First-principles data

## Si (elemental silicon), Fᵢ–As_Si center, charge +1, spin 1/2, about Cs symmetry, nucleus: Si with 3 Si at 2.34 to 2.35 Å and 1 As at 2.39 Å, 3.44 Å from the atom with the most spin
r2SCAN on HSE06 geometries results
remark: this charge is never the stable one; probably depends on the cell's size
spin-up minus spin-down electron count in the atom's Voronoi cell: 0.019 electrons

## cubic yttrium(III) oxide, Oᵢ defect, charge -1, spin 1/2, about C1 symmetry, nucleus: Y with 7 O at 2.25 to 2.46 Å, 2.46 Å from the atom with the most spin
HSE06 results
remark: this charge is never the stable one
spin-up minus spin-down electron count in the atom's Voronoi cell: 0.005 electrons
atomic p spin population ρ_p (PAW sphere): 0.005 electrons
d-orbital spin population in the atom's PAW sphere: 0.004 electrons
f-orbital spin population in the atom's PAW sphere: 0.003 electrons

## 4H-carborundum, Cr_Si defect, 4H polytype, charge -1, spin 3/2, on the quasi-cubic site of Si, about Cs symmetry, nucleus: Si with 4 C at 1.85 to 1.91 Å, 3.12 Å from the atom with the most spin, mean of 2 alike
r2SCAN on HSE06 geometries results
spin-up minus spin-down electron count in the atom's Voronoi cell: 0.016 electrons

## C in Fd-3m, N on C's site next to a vacancy of C, charge -2, spin 1/2, about Cs symmetry, nucleus: C with 4 C at 1.53 to 1.55 Å, 2.45 Å from the atom with the most spin, mean of 2 alike, the lower in isotropic coupling's size of 2 such
r2SCAN on HSE06 geometries results
spin-up minus spin-down electron count in the atom's Voronoi cell: 0.022 electrons

## β-trisilicon tetranitride in P6₃/m, Hᵢ–P_Si center, charge -1, spin 1/2, about C1 symmetry, nucleus: Si with 4 N at 1.73 to 1.75 Å, 2.91 Å from the atom with the most spin
DD-PBE0 on HSE06 geometries results
remark: this charge is never the stable one
spin-up minus spin-down electron count in the atom's Voronoi cell: 0.015 electrons

## monoclinic hafnium dioxide in P2₁/c, V_O–Si_Hf center, charge +1, spin 1/2, on the O site with 3 Hf at a mean 2.08 Å, about C1 symmetry, nucleus: Si with 4 O at 1.67 to 1.72 Å, part of the defect, 3.33 Å from the atom with the most spin
HSE06 results
remark: this charge is never the stable one
spin-up minus spin-down electron count in the atom's Voronoi cell: 0.013 electrons
atomic p spin population ρ_p (PAW sphere): -0.001 electrons
d-orbital spin population in the atom's PAW sphere: 0.001 electrons

## rutile stannic oxide in P4₂/mnm, V_Sn defect, charge -3, spin 1/2, about C1 symmetry, nucleus: Sn with 6 O at 1.93 to 2.12 Å, 2.1 Å from the atom with the most spin
r2SCAN on HSE06 geometries results
spin-up minus spin-down electron count in the atom's Voronoi cell: -0.006 electrons

## cubic indium sesquioxide, Hᵢ–V_In center, charge -1, spin 1/2, on the In site with 6 O at a mean 2.19 Å, about C1 symmetry, nucleus: In with 6 O at 2.06 to 2.29 Å, 2.29 Å from the atom with the most spin
r2SCAN on HSE06 geometries results
remark: this charge is never the stable one
spin-up minus spin-down electron count in the atom's Voronoi cell: -0.005 electrons

## zinc-blende Si₀.₅Ge₀.₅, Cᵢ defect, an ordered alloy, charge +1, spin 1/2, about C2v symmetry, nucleus: Si with 4 Ge at 2.33 to 2.41 Å, 3.49 Å from the atom with the most spin, mean of 2 alike
HSE06 results
remark: sensitive to the k-mesh
spin-up minus spin-down electron count in the atom's Voronoi cell: 0.033 electrons
integrated s spin density inside the atomic PAW sphere: 0.004 electrons
atomic p spin population ρ_p (PAW sphere): 0.014 electrons

## low quartz (silicon dioxide), Oᵢ–Oᵢ center, charge +1, spin 1/2, about C2 symmetry, nucleus: Si with 4 O at 1.60 to 1.62 Å, 3.59 Å from the atom with the most spin, mean of 2 alike
r2SCAN on HSE06 geometries results
spin-up minus spin-down electron count in the atom's Voronoi cell: 0.000 electrons

## rutile titania in P4₂/mnm, Hᵢ defect, charge 0, spin 1/2, about C1 symmetry, nucleus: Ti with 6 O at 1.90 to 2.01 Å, 3.56 Å from the atom with the most spin
r2SCAN on HSE06 geometries results
spin-up minus spin-down electron count in the atom's Voronoi cell: 0.028 electrons

## monoclinic ordered Hf₀.₅Zr₀.₅O₂ in Pc, V_O–Al_Hf center, polar orthorhombic phase, Hf and Zr in alternate (001) planes, charge 0, spin 1/2, on the O site with 2 Hf and 2 Zr at a mean 2.19 Å, about C1 symmetry, nucleus: Zr with 6 O at 2.04 to 2.28 Å, 3.45 Å from the atom with the most spin
PBEsol on HSE06 geometries results
spin-up minus spin-down electron count in the atom's Voronoi cell: 0.158 electrons

## Ge (germanium), V_Ge–B_Ge center, at the measured lattice, charge 0, spin 1/2, about Cs symmetry, nucleus: Ge with 4 Ge at 2.44 to 2.47 Å, 4.11 Å from the atom with the most spin, mean of 2 alike
PBEsol on HSE06 geometries results
remark: sensitive to the k-mesh
spin-up minus spin-down electron count in the atom's Voronoi cell: 0.032 electrons